Calculated properties

Task: estimate the PBEsol result for the (0001) hexagonal Rh3Sn2B surface (P6/mmm).
Answer: WF 4.60 eV